Calculated properties

amorphous SiO$_2$ slab bearing 4.1 OH per square nanometer of surface, band of the N-C stretch of CH3 bonded to N (mixed with the N-C stretch of CH2 bonded to C and N; the higher in wavenumber of 2 such; one mode per cell) at the reacting site before the step O-H* + O-Hf(NEtMe)3* → (O)2Hf(NEtMe)2* + HNEtMe (earlier: Hf(NEtMe)4 binds at O-H and loses NEtMe as HNEtMe), A$_{cell}$ = 1.5 nm²; PBEsol (remark: one small patch, and a learned potential made the glass); d$_{avg}$ of the bonds involved in the stretching mode 1.460 angstrom